Computed values

| crystal | space group | method | hole effective mass (harmonic mean over directions) [m_e] | G_Hill [GPa] | Hill-averaged Young's modulus [GPa] | ω_max(Γ) of the simulation cell [1/cm] | formation energy referenced to the P1 phases of ZnGa₂S₂Te₂ and ZnGa₂S₂Se₂ [meV per atom] | Poisson's ratio (Hill) |
|---|---|---|---|---|---|---|---|---|
| Ga₂ZnS₂TeSe | P1 | DFT (PBEsol) | 0.300 | 25.40 | 63.73 | 340.0 | 4.003 | 0.255 |